L12 Pt3Sn, (110) slab, top layer half a layer of Pt, then PtSn; DFT (r2SCAN); work function: 4.57 eV
orthorhombic KNaS (space group #62), vacancy on the potassium sublattice (V_K), in the growth regime where the defect forms most readily; r2SCAN with HSE06 band edges (remark: further charges may be stable); formation energy with Fermi level in mid gap: 0.15 eV
cubic Sr(NO3)2 (space group #205), (100) slab, top layer 2 O, then N, O, Sr, O, N and O, from the bulk band edges; DFT (r2SCAN); ionization energy: 8.64 eV
monoclinic Al2Ge2O7 (space group #15), silicon on the aluminum site (Si_Al), in the growth regime where the defect forms most readily; r2SCAN with HSE06 band edges; formation energy with Fermi level in mid gap: 0.48 eV
orthorhombic CaIr2O6 (space group #62), (010) slab, top layer half a layer of CaO2, then O; DFT (r2SCAN); outer atoms move out from slab middle (Ca): -0.19 Å; outer atoms move out from slab middle (O): -0.06 Å
YbHCl (space group P4/nmm), (001) surface, ending in Cl over Yb; DFT (r2SCAN); outer atoms move out from slab middle (Cl): 0.08 Å
monoclinic HfO2, complex of lutetium on the hafnium site and an interstitial fluorine atom (Lu_Hf–F_i); hybrid DFT (HSE06) (remark: Lu_Hf–F_i can rearrange into a lower defect; shallow levels aren't counted); lowest stable charge: -2 e
BaAl4O7 (space group Pnma), Si on Al's site, site 8d at 0.09 0.63 0.29, in the growth that favours it most; r2SCAN with HSE06 band edges (remark: further charges may be stable); formation energy with Fermi level at valence band top (charge +1): -4.32 eV; formation energy with Fermi level at valence band top (charge -1): 7.56 eV
WMo3S8 (space group P-6m2), (0001) surface, ending in S over Mo, S, S, Mo, S, S and Mo, from the bulk band edges; hybrid DFT (HSE06); ionization energy: 5.63 eV
tetragonal Lu2Si2O7 (space group #96), (Lu_Si + Si_Lu) defect complex, charge: 0; DFT (r2SCAN) (remark: ends as another defect, in which an exchanged atom lies far from the site that it was given); energy to exchange two nearby atoms: 4.89 eV
Mg2GeSiN4 (space group Pmn21), Al on Ge's site; r2SCAN with HSE06 band edges (remark: further charges may be stable); transition level above valence band (0/-1): 1.04 eV; transition level below conduction band (0/-1): 2.93 eV
Si, complex of a substitutional germanium atom and a substitutional selenium atom (Ge_Si–Se_Si); hybrid DFT (HSE06) (remark: shallow levels aren't counted); highest stable charge: 2 e; lowest stable charge: 0 e
monoclinic PtTe2Se2 (space group #12); r2SCAN+rVV10; theoretical band gap with spin-orbit coupling: 0.00 eV
orthorhombic SrZn2O3 (space group #71), lanthanum on the strontium site (La_Sr), in the growth regime where the defect forms most readily; r2SCAN with HSE06 band edges; formation energy with Fermi level at valence band top (charge +1): -1.73 eV; formation energy with Fermi level at valence band top (charge 0): 1.24 eV
BiSbAs2 (space group R3m); r2SCAN+rVV10; layer thickness between outermost nuclei: 5.23 Å; layer strain when freed: -0.7 %; layer spacing in the crystal: 8.05 Å; shortest contact between layers: 3.70 Å
triclinic Co7Al12 (space group #2), (001) slab, top layer Al, then Al and Co and, on the other side, top layer 2 Al, then Co; DFT (r2SCAN); mean surface energy: 2.06 J/m²; mean tensile surface stress averaged over directions: 1.7 N/m
tetragonal garnet CaGeO3, vacancy on the calcium sublattice (V_Ca), 16f site at (0.12, 0.0, 0.25); r2SCAN with HSE06 band edges (remark: further charges may be stable); zero phonon line (electron capture at charge -1): 2.48 eV; relaxation energy (electron capture at charge -1): 1.18 eV; mean phonon energy (electron capture at charge -1): 59 meV; lower bound on the Huang Rhys factor (electron capture at charge -1): 19.9; classical barrier to nonradiative capture (electron capture at charge -1): 0.36 eV; emission peak if radiative (electron capture at charge -1): 1.30 eV
paraelectric Sn2P2S6, (010) slab, top layer S, then S; DFT (r2SCAN); tensile surface stress averaged over directions: 0.1 N/m
Mg2Mn3ScS8 (space group C2/m), Mn and Sc on each other's sites, charge: 0; DFT (r2SCAN); energy to exchange two nearby atoms: 0.00 eV
YAB (YAl3(BO3)4), nitrogen on the oxygen site (N_O), 9e site at (0.41, 0, 0.5), most favorable growth conditions for the defect; r2SCAN with HSE06 band edges (remark: further charges may be stable); formation energy with Fermi level at valence band top (charge 0): 2.87 eV; formation energy with Fermi level at valence band top (charge -1): 5.72 eV
BaSrZn2O2Se2 (space group P3m1), O vacancy, site 1c at 2/3 1/3 0.45; hybrid DFT (HSE06) (remark: further charges may be stable); transition level above valence band (+2/+1): 1.52 eV; transition level below conduction band (+2/+1): 1.62 eV; transition level above valence band (+1/0): 1.82 eV; transition level below conduction band (+1/0): 1.31 eV
CaNiGe2 (space group Cmcm), (010) surface, ending in Ge over Ca; DFT (r2SCAN); work function: 4.25 eV
rhombohedral Ba7Al(BO3)6 (space group #148), (3-2-12) slab, top layer 2 O (out of 3 O), then O (out of 3 O) and B; DFT (r2SCAN); tensile surface stress averaged over directions: 0.4 N/m
tetragonal LaRu2Al2B (space group #123), (001) slab, top layer half a layer of La, then Al; DFT (r2SCAN); tensile surface stress averaged over directions: 1.4 N/m